DFT results

According to BLYP, Cd1 Hg3 S1 Te4 Zn1 (space group Cm) has a ΔH_mix relative to Cd2Hg3STe4 (Cm) and Zn2Hg3STe4 (Cm) of 1.759 meV/atom.